1. CsCu$_2$GaSe$_3$ [Ama2]: r2SCAN+rVV10 magnetic moment 0.00 μB/atom
2. NaHfReH$_6$ [P3m1]: r2SCAN magnetic moment 0.00 μB/atom
3. GdAuAs$_2$ [Cmce]: r2SCAN (remark: the magnetic order is undecided) magnetic moment 0.00 μB/atom
4. Fe$_2$Pd$_4$As [P$\bar{4}$m2]: r2SCAN magnetic moment 0.00 μB/atom
5. Rb$_2$K$_2$IrO$_4$ [C2/m]: r2SCAN magnetic moment 0.00 μB/atom
6. K$_2$Mo$_2$RuAs$_3$ [Amm2]: PBE magnetic moment 0.00 μB/atom
7. CuCoI$_3$ [P6$_3$]: r2SCAN+U+rVV10 magnetic moment 0.00 μB/atom
8. Al$_4$O$_3$(AsO$_4$)$_2$ [P$\bar{1}$]: PBE magnetic moment 0.00 μB/atom
9. CsMgAuTe$_2$ [Cmme]: r2SCAN magnetic moment 0.00 μB/atom
10. PbHg$_2$Cl$_6$ [P$\bar{3}$1m]: r2SCAN+rVV10 magnetic moment 0.00 μB/atom
11. LiCo2Se2 [P4mm]: r2SCAN magnetic moment 0.00 μB/atom
12. Sm3Os [Pnma]: r2SCAN (remark: 4f moments left out) magnetic moment 0.00 μB/atom
13. Ba$_3$In$_2$O$_5$Br [P4/mmm]: r2SCAN+rVV10 magnetic moment 0.00 μB/atom
14. PtTcF$_8$ [C2]: r2SCAN magnetic moment 0.00 μB/atom
15. Ni(CN)Cl [Immm]: r2SCAN magnetic moment 0.00 μB/atom
16. Cs$_4$Pt$_3$Cr$_3$S$_8$ [Cmm2]: PBE magnetic moment 0.00 μB/atom
17. LiEuAs [Pnma]: r2SCAN+rVV10 magnetic moment 2.33 μB/atom
18. Be$_4$B [P4/nmm]: PBE magnetic moment 0.00 μB/atom
19. Sc$_4$ZnGa [P4mm]: r2SCAN magnetic moment 0.35 μB/atom
20. CaNi2RuB2 [P6/mmm]: r2SCAN magnetic moment 0.00 μB/atom
21. Bi$_2$ThO$_4$F$_2$ [I4$_1$/amd]: r2SCAN+rVV10 magnetic moment 0.00 μB/atom
22. LaNb$_3$O$_6$ [P$\bar{6}$2m]: r2SCAN magnetic moment 0.00 μB/atom
23. Mg5N2S2 [R-3m]: r2SCAN magnetic moment 0.00 μB/atom
24. HfNiGa [P$\bar{6}$2m]: r2SCAN magnetic moment 0.00 μB/atom